Q: What does DLPNO-CCSD(T)/CBS//B3LYP-D4 plus ωB97M-V/SMD solvation give for acidic In–As hydrolysis (cluster: In(OH)2(H2O)-AsH2, model for: InAs, etchant: aq. H3O⁺) (with 3 extra water molecules treated explicitly, 1 mol L⁻¹ etchant, via hydrolysis) (remark: this method missed its lab check; includes the metal's uptake of water; the metal may hold too few waters)?
A: The Gibbs energy of the reaction intermediate referenced to the infinitely separated reactants (bond still intact, nothing newly coordinated to the metal except water, 25 °C) is 8.2 kJ/mol, the free energy of the second transition state (In–As bond breaking) relative to the isolated reactants at 25 °C is 22.6 kJ/mol and the Gibbs energy ΔG of the post-reactive complex relative to the reactants at infinite separation (25 °C) is 6.5 kJ/mol.

Q: What does PBE0-D3(BJ)/SMD//B3LYP-D4 give for the aqueous cleavage of the Zn-O bond of Zn(OH)(H2O)2-OZn(OH)(H2O)2 (a cluster model of an oxide of In, Ga, Zn or Sn, such as IGZO or ITO) by H2O2 (keeping its O-O bond) (3 further explicit waters, etchant at 1 mol/L, a path on which the metal first binds the new group) (remark: this method missed its lab check; includes the metal's uptake of water; the metal may hold too few waters; forms with a further bridge, which can be much lower, were left out)?
A: The Gibbs free energy of the intermediate (bond intact, new non-water ligand on the metal) relative to the separated reactants at 25 °C is -2.8 kJ/mol and the Gibbs energy ΔG of the post-reactive complex relative to the reactants at infinite separation (25 °C) is 11.1 kJ/mol.